First-principles data

compound; space group; functional; calculated direct band gap [eV]; bandgap calculated with spin–orbit coupling (SOC) [eV]
In2CrSnCl6; P-1, No. 2; HSE06 hybrid DFT; 2.55; 2.48